Computed values

[OFR2] Mg4Cu2SnGe (P-6m2): density of states within about 0.2 eV of the Fermi energy = 0.343 states/eV per atom